First-principles data

## C6H8N3S5Re (No. 2)
optB88-vdW results
theoretical direct band gap: 1.521 eV

## CsCl-type calcia, under 4 GPa
HSE06 results
theoretical direct band gap: 4.836 eV
hole conductivity effective mass (directional harmonic mean): 0.708 m_0
lab value: CaO (NaCl type, Fm-3m) at ambient pressure: smallest direct gap 6.88 eV (single crystal, 2 K, direct gap at X point)

## C6H4F4Br2N2 (No. 2)
LDA results
theoretical direct band gap: 3.013 eV

## ordered In0.5Ga0.5S0.25Se0.75 (No. 6), -2.4% (001) biaxial strain
HSE06+D3 results
theoretical direct band gap: 2.059 eV
hole conductivity effective mass (directional harmonic mean): 0.410 m_0

## ordered Si0.5Ge0.5O2 (No. 164)
LDA results
theoretical direct band gap: 4.227 eV

## PdRb2F3Cl (No. 38)
r2SCAN results
theoretical direct band gap: 1.949 eV

## In2AlSe3 (No. 1), +1.2% uniaxial deformation along [010]
GW (G0W0 from r2SCAN) results
theoretical direct band gap: 2.029 eV

## AgLa5S8 (No. 82)
M05-2X results
theoretical direct band gap: 5.032 eV

## GaK3P2 (No. 15)
SCAN results
theoretical direct band gap: 1.786 eV

## Rb2SiH6 (No. 225), at the lattice parameters of Cs2SiH6
HSE06 results
theoretical direct band gap: 3.219 eV
modulus of rigidity (Hill average): 6.94 GPa
Hill-averaged Young's modulus: 16.46 GPa
c11: 20.12 GPa
c12: 3.06 GPa
c44: 6.04 GPa

## Tl2GeSe3 (P-1), +1.5% biaxial strain in the (001) plane
HSE06 results
theoretical direct band gap: 2.051 eV
hole conductivity effective mass (directional harmonic mean): 0.652 m_0
lab value: unstrained Tl2GeSe3 (triclinic, P-1): band gap 1.7 eV

## orthorhombic iron disulphide
PBE0 results
theoretical direct band gap: 3.503 eV

## LaRb2SbTe3S (No. 6)
r2SCAN results
theoretical direct band gap: 1.898 eV

## CaSr2Br6 (No. 12), -1.5% uniaxial deformation along [001]
HSE06+D3 results
theoretical direct band gap: 5.454 eV
energy relative to the unstrained structure: 0.751 meV atom⁻¹
longitudinal stress in uniaxial tension (+) or compression (−): -0.459 GPa

## C3H20Cl2N2O5Pt (P-1), at 0.5 GPa
rev-vdW-DF2 results
theoretical direct band gap: 1.972 eV

## Ga4Al3P6As (No. 160)
GW (G0W0 from HSE06) results
theoretical direct band gap: 2.662 eV